DFT results

the Bethe-Salpeter equation (on r2SCAN's bands) gives Tm(SeO$_{3}$)Cl in Pnma a BSE binding energy of the lowest singlet exciton of 1.694 eV, a singlet–triplet exchange splitting of the lowest exciton of 940.0 meV, a polarization-maximized oscillator strength of the lowest bright excitonic transition of 2.95 per nm³, a total oscillator strength of the lowest bright exciton of 0.98 per nm³, a splitting between the lowest singlet and the first non-dark singlet of 0.000 meV and an energy separation from S$_{1}$ to the first bright excitonic state of 0.000 meV.
the Bethe-Salpeter equation (on r2SCAN's bands) predicts that ZnTiN2 in Pna21 has a BSE binding energy of the lowest singlet exciton of 0.338 eV, an energy separation from S$_{1}$ to the first bright excitonic state of 0.000 meV, a splitting between the lowest singlet and the first non-dark singlet of 0.000 meV, a total oscillator strength of the lowest bright exciton of 1.77 per nm³, a polarization-maximized oscillator strength of the lowest bright excitonic transition of 5.3 per nm³ and a singlet–triplet exchange splitting of the lowest exciton of 29.2 meV.